We ran r²SCAN on AgInS3Ti (space group Cmcm) (remark: has imaginary modes; without LO-TO splitting) and found that its ω_max(Γ) is 362 cm^-1.